Computed values

(100)-oriented MoHfN surface (P4/nmm), 9.5 Å film by optB88-vdW (remark: doubtful: it includes the strain energy of another functional's geometry) -> surface energy γ 3.33 J m-2
(001)-oriented SrHN surface (Cmcm), 10.8 Å film by mBEEF -> surface energy γ 0.32 J m-2
BaIrO3 (P63mc), (10-10) surface, 4.9 Å film by DFT-r2SCAN -> surface energy γ 0.57 J m-2
(110)-oriented BaGeAs2 surface (I-42d), 7.9 Å film by DFT-HSE06 -> surface energy γ 0.40 J m-2